compound, symmetry, expt., theory, remark, result
nickel gallium sulfide Ni2GaS3, I-4m2, -, r2SCAN meta-GGA, -, largest atomic magnetic moment 0.70 μ_B; net magnetization 0.00 T; magnitude of the spin polarisation of the Fermi-level density of states 0.00 %; energy by which FM order is favored over the best competing order -20 meV per magnetic atom
uranium nitride UN, R-3m, "UN (phase not stated): ordered moment 0.75 μB (for U, antiferromagnetic sublattice moment)", r2SCAN meta-GGA, -, largest atomic magnetic moment 1.55 μ_B; net magnetization 0.00 T; magnitude of the spin polarisation of the Fermi-level density of states 0.00 %; energy by which FM order is favored over the best competing order -16 meV per magnetic atom
gadolinium yttrium vanadium oxide Gd3YV4O16, C222, -, r²SCAN+U, the magnetic order is undecided, largest atomic magnetic moment 6.88 μ_B; net magnetization 0.25 T; energy by which FM order is favored over the best competing order -1 meV per magnetic atom
intermetallic Mn3Cu, C2/m, -, r2SCAN meta-GGA, -, largest atomic magnetic moment 3.75 μ_B; net magnetization 0.00 T; magnitude of the spin polarisation of the Fermi-level density of states 0.00 %; energy by which FM order is favored over the best competing order -202 meV per magnetic atom
tin vanadium oxide SnVO4, P-1, -, r²SCAN+U, the magnetic order is undecided, largest atomic magnetic moment 0.81 μ_B; net magnetization 0.18 T
Co7SnB16O32, C2, -, r²SCAN+U, -, largest atomic magnetic moment 2.64 μ_B; net magnetization 0.08 T; energy by which FM order is favored over the best competing order -4 meV per magnetic atom
Ag16Cd7MnSi8O32, P1, -, r2SCAN meta-GGA, the magnetic order is undecided, largest atomic magnetic moment 3.95 μ_B; net magnetization 0.07 T; energy by which FM order is favored over the best competing order 0.0 meV per magnetic atom
CeRhAl, Pnma, -, r2SCAN meta-GGA, the magnetic order is undecided, largest atomic magnetic moment 0.84 μ_B; net magnetization 0.14 T; magnitude of the spin polarisation of the Fermi-level density of states 37 %; energy by which FM order is favored over the best competing order 2 meV per magnetic atom